Calculated properties

DFT (r2SCAN) run on CaRu2P2 (I4/mmm) finished: superconducting Tc (mu* = 0.10) = 0.00 K, superconducting Tc (mu* = 0.16) = 0.00 K
HSE06+SOC run on HgZnSe2 (Cm), holes finished: Seebeck coefficient (1e+18 cm⁻³ doping, 900 K) = 579 μV K⁻¹, Seebeck coefficient (1e+19 cm⁻³ doping, 900 K) = 444 μV K⁻¹, Seebeck coefficient (1e+20 cm⁻³ doping, 900 K) = 260 μV K⁻¹, Seebeck coefficient (1e+21 cm⁻³ doping, 900 K) = 114 μV K⁻¹
r²SCAN+rVV10 run on Bi-2234 (Sr2Ca3Bi2Cu4O12) finished: net magnetic moment μ = 0.00 μB per atom
r²SCAN+SOC run on Mg15ZnO16 (P4/mmm), electrons finished: Seebeck coefficient (1e+18 cm⁻³ doping, 300 K) = -366 μV K⁻¹, Seebeck coefficient (1e+19 cm⁻³ doping, 300 K) = -180 μV K⁻¹, Seebeck coefficient (1e+20 cm⁻³ doping, 300 K) = -52 μV K⁻¹